crystal	space group	system	theory	energy of a vacancy of Ag with the RPA's correction [eV]
AgAsCa4Se2	#139	neutral vacant silver site (Va_Ag)	r²SCAN+rVV10 with the RPA's correction	0.07
silver vanadium telluride (Ag3VTe4)	#215	neutral vacant silver site (Va_Ag)	r²SCAN+rVV10 with the RPA's correction	0.46